First-principles data

BaCaAu2 (P4/mmm) / r2SCAN+D3(BJ)+SOC / electronic DOS in a window of about ±0.4 eV centered on the Fermi energy: 0.643 states/eV per atom
Nb₃Ti₂CN₄ (P6̄m2), neutral N-on-C antisite defect (N_C), 40-atom cell / r2SCAN / electronic DOS in a window of about ±0.4 eV centered on the Fermi energy: 0.451 states/eV per atom
Ga₄ZnMn₅ (P4/mmm), substitutional Ge impurity at the Ga site (Ge_Ga) (site 1 of 2), 25% Ge / LDA / electronic DOS in a window of about ±0.4 eV centered on the Fermi energy: 0.703 states/eV per atom / spin polarization near E_F: -30.16 % / net spin magnetization integrated over the cell: 11.38 μ_B / highest spin magnetic moment among all atomic sites: 2.365 μ_B
AgPt₃La₂Si₄ (P4̄m2), neutral Si-on-Pt antisite defect (Si_Pt) (5-fold site), 40-atom cell / r2SCAN / electronic DOS in a window of about ±0.4 eV centered on the Fermi energy: 0.372 states/eV per atom